Simulation summary

MgZn4CdHg4Se4Te6 [P1] by SOGGA11-X (remark: doubtful: it includes the strain energy of another functional's geometry) => ΔH_mix relative to Zn2CdHg2Se2Te3 (P1) and MgZn2Hg2Se2Te3 (P1) -2.565 meV atom⁻¹